{"formula": "(010)-oriented monoclinic ordered In0.75Ga0.25Sb surface", "sg": "Cm", "case": "film thickness 6.9 Å", "xc": "vdW-DF-cx", "remark": "doubtful: it includes the strain energy of another functional's geometry", "surface energy γ [J/m2]": 0.54}
{"formula": "Ga2AlPSb2", "sg": "P3m1", "xc": "PBEsol+D3", "density of states within about 0.4 eV of the Fermi energy [states/eV per atom]": 0.058}
{"formula": "cubic WGe", "sg": "P213", "xc": "PBE", "density of states within about 0.2 eV of the Fermi energy [states/eV per atom]": 0.638}
{"formula": "(100)-oriented orthorhombic ordered Sn0.5Si0.5 surface", "sg": "Pmma", "case": "H-terminated 8.6 Å slab", "xc": "PBEsol", "vacuum work function [eV]": 4.10}
{"formula": "monoclinic ordered Ga0.5Al0.5P0.625As0.375", "sg": "Cm", "case": "As_P[0] (site 1 of 5), 32-atom simulation cell, with respect to the elemental phases", "xc": "RPBE", "remark": "doubtful: it includes the strain energy of another functional's geometry", "formation energy E_f [eV]": 0.32}
{"formula": "trigonal ordered In0.5Ga0.5Sb", "sg": "P3m1", "xc": "PBEsol", "remark": "doubtful: it includes the strain energy of another functional's geometry", "formation energy from the elements [eV atom⁻¹]": -0.07}
{"formula": "NbCrC", "sg": "P4/nmm", "case": "(100) surface, 7.7 Å film", "xc": "PBEsol", "mean nearest-neighbour distance [Å]": 2.003, "vertical distance between the film's topmost and bottommost nuclei [Å]": 6.229, "minimum distance between any two atoms [Å]": 1.901}
{"formula": "trigonal SrAl2Si2", "sg": "P-3m1", "xc": "PBE", "V/N [Å3/atom]": 22.7}
{"formula": "rhombohedral ScAl3Ga4O12", "sg": "R3", "xc": "SevenNet-l3i5 (machine-learned potential)", "K_0 [GPa]": 204}
{"formula": "(11-20)-oriented rhombohedral TlBiSeTe surface", "sg": "R3m", "case": "film thickness 8.7 Å", "xc": "HSE06@PBE", "theoretical energy band gap [eV]": 1.35}
{"formula": "trigonal vanadium diselenide", "sg": "P-3m1", "xc": "PBE+D3(BJ)", "remark": "not the ground state", "a-axis length [Å]": 3.296, "lattice parameter c [Å]": 5.990, "D_calc [g/cm3]": 6.156, "mean nearest-neighbour distance [Å]": 2.470, "mean interlayer distance [Å]": 5.990, "experimental value": "a = 3.352 Å"}
{"formula": "(001)-oriented MnP-type nickel monosilicide surface", "sg": "Pnma", "case": "film thickness 5.6 Å", "xc": "AM05", "density of states within about 0.2 eV of the Fermi energy [states/eV per atom]": 0.609}
{"formula": "monoclinic Y2TiNiO6", "sg": "P21/c", "xc": "HSE06", "largest on-site spin moment [μB]": 1.709}
{"formula": "(100)-oriented tetragonal CaBeTiPb2 surface", "sg": "P4/nmm", "case": "film thickness 9.0 Å", "xc": "r²SCAN", "density of states within about 0.2 eV of the Fermi energy [states/eV per atom]": 0.332, "largest on-site spin moment [μB]": 0.004}
{"formula": "(11-20)-oriented trigonal ordered In0.5Al0.5Sb surface", "sg": "P3m1", "case": "film thickness 4.5 Å", "xc": "PBEsol", "theoretical energy band gap [eV]": 1.46}
{"formula": "niobium dioxide", "case": "Vac_O[0] in a sheet, with +1% equibiaxial in-plane strain applied to a 36-atom cell", "xc": "PBE", "vertical height h between the lowest and highest atoms [Å]": 2.796, "mean outward displacement of first-shell atoms from the defect site [Å]": -0.134, "largest atomic shift in the host crystal [Å]": 1.092}